| compound | space group | theory | result |
|---|---|---|---|
| AsAl$_3$N$_3$Sb | Cm, #8 | HSE06 | density of electronic states g(E) within roughly 0.2 eV on either side of the Fermi level 0.049 states/eV per atom |
| VSnTeS$_2$Se | Cm, #8 | rVV10 | formation energy -0.45 eV per atom |